DFT results

When manganese atom replacing aluminum at the Σ3 [1$\bar{1}$0](112) symmetric tilt grain boundary in IrAl of CsCl type (substituting on the most compressed Al site, one solute atom per 0.88 nm²) is calculated with r2SCAN meta-GGA (remark: not checked against measurements), the solute binding energy relative to a substitutional site in bulk IrAl, negative if bound is 0.18 eV.